Task: estimate the harmonic transition-state theory on optB88-vdW//rev-vdW-DF2 result for cleavage of CO₂* into CO* and O* on Ru(0001) with 9.8 CO per nm² preadsorbed (1.02 nm² cell) (remark: the same calculation in rev-vdW-DF2 missed its lab check on clean surfaces' barriers; the barrier may be too high, as the path starts above the reactants' lowest state).
Answer: 200 °C forward rate constant, log10(k/s⁻¹) 3.6, 300 °C forward rate constant, log10(k/s⁻¹) 4.9, 400 °C forward rate constant, log10(k/s⁻¹) 5.9 and log10 of the site-normalized backward rate constant in s⁻¹ at unit coverages, 300 °C 0.8